Simulation summary

According to ωB97X-D3(BJ), gaseous PdCpH⁺ (doublet, rearranged, cation of: (cyclopentadienyl)hydridopalladium) has a distance between the closest pair of palladium and carbon atoms of 2.219 Å.